Simulation summary

a mean-field microkinetic model on optB88-vdW//rev-vdW-DF2 (worse than guessing on published processes) gives three-step thermal ALD of Mo on the Mo(110) surface with sequential Mo(CO)6, NH3 and H2 exposures (doses: 10 Pa for 2 s then 100 Pa for 10 s then 100 Pa for 10 s, with 5 s purges) (remark: this model missed its lab check; the model has no sink for the precursor's carbon, so any that stays limits growth; saturation is unsure, as dense layers rebuild the surface; unlimited, CVD-like growth from an endless supply of gas, with solid C favoured; not yet steady) a net Mo GPC at 300 °C of 19000 atoms/nm².